potassium indium oxide (KIn2O3) (I4/mmm); r2SCAN; static dielectric constant used in the polaron calculation: 9.7